DFT results

According to HSE06 on r²SCAN geometries, Cd_Zn at the (111) intrinsic stacking fault in ZnS (F-43m) (charge state 0) (remark: not checked against measurements) has an E_seg at the site nearest the fault plane, negative for binding of -0.016 eV.
According to r²SCAN (VASP), Li interstitial at the (111) intrinsic stacking fault in AlSb (F-43m) (charge state +1) (remark: not checked against measurements; uncertain by about 0.005 eV from the potential step across the fault) has a minimum segregation energy over sites in the planar fault, for the side of the polar fault on which the defect has the lower energy, negative if bound to the fault of -0.012 eV.
According to r2SCAN meta-GGA, Ti replacing Hf at the metal-centered coherent twin boundary (cations on the twin plane), (111), in HfN (Fm-3m) (remark: not checked against measurements; the reference site may not be converged) has an E_seg at the site nearest the fault plane, negative for binding of 0.330 eV, a minimum segregation energy among sites near the fault, negative if attractive of 0.110 eV and a Δγ per 1% of sites (dilute random solution estimate) of 7.1 mJ/m².
According to rev-vdW-DF2, one Nb atom in Ti(0001) (substitutional site, top surface layer) (remark: this method missed its lab check on pure metals; magnetic, but relaxed without spin; reference state: magnetic, but relaxed without spin) has an E_seg (vs. equivalent site 4.5 Å deep, negative when this site is preferred) of 0.05 eV.
At the BEEF-vdW on rescaled rev-vdW-DF2 geometries level, Ga_Ti in Ti5Si3(0001) (Si/Ti-terminated, site depth 1.1 Å) (remark: the same calculation in rev-vdW-DF2 missed its lab check on pure metals; reference state: run without spin, though it may be magnetic) shows an E_seg (vs. equivalent site 3.8 Å deep, negative when this site is preferred) of -0.05 eV.
According to r2SCAN meta-GGA, Nb_Ag at the (111) intrinsic stacking fault in Ag (Fm-3m) (remark: not checked against measurements) has an E_seg at the site nearest the fault plane, negative for binding of 0.046 eV and a minimum segregation energy among sites near the fault, negative if attractive of 0.005 eV.
At the PBEsol on r²SCAN geometries level, As substituting for Hf at the I2 intrinsic stacking fault on (0001) in Hf (P63/mmc) (remark: not checked against measurements) shows an E_seg at the site nearest the fault plane, negative for binding of -0.467 eV.
At the BEEF-vdW on rescaled rev-vdW-DF2 geometries level, substitutional P at the Si site 0.4 Å below the Sc-terminated ScSi(010) surface (cell axes ordered c < a < b) (remark: the same calculation in rev-vdW-DF2 missed its lab check on pure metals; reference state: run without spin, though it may be magnetic) shows an E_seg (vs. equivalent site 5.4 Å deep, negative when this site is preferred) of 0.08 eV.
At the PBEsol on rescaled r²SCAN geometries (VASP) level, sodium interstitial at the I_2 intrinsic stacking fault on the (0001) plane in CdSe (P63mc) (charge state +1) (remark: not checked against measurements; uncertain by about 0.01 eV from the potential step across the fault) shows a minimum segregation energy over sites in the planar fault, for the side of the polar fault on which the defect has the lower energy, negative if bound to the fault of 0.264 eV and a dopant segregation energy at the most favorable site near the fault, taken from the side of the polar fault with the lower dopant energy, negative values meaning segregation is favored of 0.005 eV.
According to HSE06 on r²SCAN geometries (VASP), interstitial lithium at a (0001) single Shockley-type stacking fault, (3,1) in Zhdanov notation, in SiC (P63mc) (4H polytype, Zhdanov notation read towards the Si face, charge state +1) (remark: not checked against measurements; uncertain by about 0.005 eV from the potential step across the fault) has a segregation energy at the lowest site near the fault centre, negative if bound, from the lower-energy side of the polar fault of 0.014 eV.
According to RPBE on rescaled r²SCAN geometries (VASP), Ru substituting for Sc at the (111) coherent twin boundary in Al3Sc (Pm-3m) (reflection twin) (remark: not checked against measurements; the reference site may not be converged; a lower structure may be missing) has an E_seg at the site nearest the fault plane, negative for binding of -0.033 eV and a minimum segregation energy among sites near the fault, negative if attractive of -0.231 eV.
At the r²SCAN+rVV10 on rescaled rev-vdW-DF2 geometries level, substitutional Sc at a site 1.2 Å below the Rh(110) surface (remark: the same calculation in rev-vdW-DF2 missed its lab check on pure metals; reference state: run without spin, though it may be magnetic) shows an E_seg (vs. equivalent site 5.2 Å deep, negative when this site is preferred) of -0.39 eV.
At the r²SCAN (VASP) level, interstitial helium at a coherent (111) twin boundary in InP (F-43m) (rotational twin, charge state 0) (remark: not checked against measurements) shows an E_seg at the most favorable fault site, negative for attraction to the fault of -0.171 eV.
At the RPBE on r²SCAN geometries level, Ti replacing Zr at the metal-centered coherent twin boundary (cations on the twin plane), (111), in ZrN (Fm-3m) (remark: not checked against measurements) shows an E_seg at the site nearest the fault plane, negative for binding of 0.243 eV and a minimum segregation energy among sites near the fault, negative if attractive of 0.044 eV.
According to HSE06 on r²SCAN geometries (VASP), Mn_In at the (111) intrinsic stacking fault in InAs (F-43m) (charge state -1) (remark: not checked against measurements; uncertain by about 0.005 eV from the potential step across the fault) has a dopant segregation energy at the site closest to the fault plane, taken from the side of the polar fault with the lower dopant energy, negative values meaning segregation is favored of 0.010 eV and a dopant segregation energy at the most favorable site near the fault, taken from the side of the polar fault with the lower dopant energy, negative values meaning segregation is favored of -0.004 eV.
At the PBEsol on r²SCAN geometries level, Mn substituting for W at the (112) coherent twin boundary in W (Im-3m) (remark: not checked against measurements; this method finds another magnetic state) shows an E_seg at the site nearest the fault plane, negative for binding of -0.033 eV and a minimum segregation energy among sites near the fault, negative if attractive of -0.260 eV.